Within DFT-r2SCAN, a (11-20)-oriented iridium trioxide surface in R-3c, rhombohedral is found to have an adsorption energy E_ads of H at the r2SCAN level of -1.46 eV. Within PET-MAD, a (001)-oriented Cr2V3O12 surface in Pbcn, orthorhombic is found to have a machine learning force field (MLFF) energy of nondissociative H2 adsorption at MLFF-relaxed geometries of -0.05 eV. HoBiTe3 in R3m was studied in HSE06+D3, where its formation energy per atom equals -0.93 eV atom⁻¹. a (111)-oriented AlSb15Br48 surface in Cm, monoclinic was studied in r²SCAN+rVV10, where its surface energy γ equals 0.16 J m-2. Within r²SCAN+rVV10, RbAgHfTe3 in P21/m, monoclinic is found to have a volumetric mass density of 6.57 g cm⁻³, a formation energy with respect to competing phases of -17 meV atom⁻¹ and a cohesion energy of 3.94 eV atom⁻¹. Within DFT-r2SCAN, a (10-1)-oriented Cd2Ge2AsP3 surface in C2, monoclinic is found to have a surface energy γ of 0.77 J m-2. Within the study of adsorption in HSE06 (starting from r²SCAN+rVV10's structures), a (001)-oriented AgPbCuTe3 surface in P21/m, monoclinic is found to have an E_ads of CO (HSE06) of -0.07 eV. Within DFT-r2SCAN, PdGe2 in Pnnm, orthorhombic is found to have an average formation energy E_f for a vacancy set of 1.50 eV. a (40-1)-oriented Ag8Cd3HfGe4Te12Se4 surface in Cm, monoclinic was studied in r²SCAN+rVV10, where its surface energy γ equals 0.36 J m-2. Within DFT-r2SCAN, a (201)-oriented ordered Hf0.5Zr2.5Si2 surface in P4/m, tetragonal is found to have a surface energy γ of 2.00 J m-2. SnAs3 in R-3m, rhombohedral was studied in r²SCAN+rVV10, where its G equals 27 GPa and its modulus of elasticity equals 67 GPa. Within RPBE, the (001) surface of Pt6Si5 in P21/m is found to have a surface energy γ of 1.19 J m-2.